Computed values

PuBi<sub>2</sub>(001) (Cmcm) by r2SCAN+rVV10 => surface energy σ 0.78 J m-2
NiHf<sub>2</sub>N<sub>2</sub>(110) (I4/mmm), nonmagnetic calculation by r2SCAN meta-GGA => surface energy σ 1.80 J m-2
ZrSnO4 (P2/c) by PBE0 => calculated minimum direct band gap 6.23 eV, calculated E<sub>g</sub>^SOC 6.07 eV, ρ<sub>calc</sub> 6.25 g cm⁻³, decomposition energy (negative if stable) 37 meV atom⁻¹
NaCu<sub>3</sub>O<sub>2</sub> (Ibam) by r2SCAN+U => net spin moment 0.00 μ_B/atom
SnWO4 (Pnna) by HSE06, on the structure from r2SCANh => optical dielectric constant ε<sub>∞</sub> calculated with HSE06 5.81
BGGS (P1) by G0W0 with spin-orbit coupling => calculated bandgap energy 4.30 eV [experiment: BaGa2GeS6 (trigonal, R3): band gap 3.26 eV]
AgInGeS4 (I-4), (100) surface by r2SCAN+rVV10 => surface energy σ 0.79 J m-2
Gd<sub>6</sub>WO<sub>12</sub> (R-3) by Boltzmann equation in r2SCAN => fraction of the phonon thermal conductivity carried by interband tunneling at 300 K (r2SCAN BTE) 11.02 %, average phonon broadening relative to mode frequency at 300 K from the BTE with the r2SCAN functional 2.57 %
InAsSe (Pnma) by r2SCAN+rVV10 => κ<sub>L</sub> along a at 300 K (BTE, r2SCAN) 4.19 W/(m·K), r2SCAN lattice thermal conductivity κ<sub>L</sub> in the b direction at 300 K from the phonon Boltzmann equation 10.93 W/(m·K), κ<sub>ph</sub> ∥ c (300 K, BTE, r2SCAN) 0.93 W/(m·K), phonon mean-free-path at a normalised accumulated thermal conductivity of 0.5 at 300 K (Peierls–Boltzmann equation, r²SCAN) 49.4 nm, isotopically pure average lattice thermal conductivity at 300 K (r2SCAN, BTE) 5.39 W/(m·K), relative weight of four-phonon processes in the scattering of heat-conducting phonons at 300 K (r2SCAN Boltzmann transport) 9.5 %
Sc<sub>2</sub>BC<sub>2</sub> (I4/mmm) by r2SCAN meta-GGA => τ<sub>Drude</sub>(300 K) 16.1 fs, phonon-limited resistivity at 77 K from the Ziman formula (r2SCAN, including any spin-orbit correction) 0.92 μΩ·cm, r2SCAN plasma frequency 3.86 eV, phonon-limited TCR at 300 K (r2SCAN, including any SOC correction) 0.493 % per K, resistivity anisotropy ρ<sub>max</sub>/ρ<sub>min</sub> (r2SCAN, with any spin-orbit correction) 2.47, lowest principal value of ρ<sub>e</sub>-ph at 300 K from r2SCAN with any correction for spin-orbit interaction 12.26 μΩ·cm
SrNb8O14 (Pbam), (100) surface by r2SCAN meta-GGA => workfunction 5.20 eV
BaMg<sub>3</sub>Zn<sub>2</sub> (P6/mmm) by r2SCAN meta-GGA => bulk modulus B 37 GPa
Y₃CuSnSe₇ (P6₃) by phonons at Γ and the response to a field (r2SCAN+rVV10) => static relative permittivity supplied to AMSET 16.5, effective polar phonon energy 25 meV
Zr<sub>2</sub>O (P-3m1) by r2SCAN meta-GGA => ρ<sub>calc</sub> 6.83 g cm⁻³, decomposition energy (negative if stable) 73 meV atom⁻¹, atomization energy per atom 6.65 eV atom⁻¹, electronic DOS g(E<sub>F</sub>) 0.28 per eV per atom
Rb2Cu2SnTe4 (Fmm2) by HSE06 hybrid DFT => a-axis lattice thermal conductivity at 300 K (BTE, HSE06) 0.63 W/(m·K), κ<sub>lat</sub> along the b axis at 300 K from the phonon Boltzmann equation in HSE06 0.29 W/(m·K), component of the lattice thermal conductivity tensor along c at 300 K (DFT-HSE06, BTE) 0.89 W/(m·K), phonon mean free path at which the normalized cumulative κ<sub>L</sub> reaches 0.5 (BTE with HSE06, T = 300 K) 11.2 nm, mean lattice contribution to the thermal conductivity at 300 K with all elements monoisotopic (Boltzmann equation, HSE06) 0.61 W/(m·K), HSE06-BTE ratio of four-phonon to total scattering for heat-conducting modes at T = 300 K 12.8 %
SrSn2O3 (Pnma) by r2SCAN meta-GGA => volume per atom 18.7 Å3/atom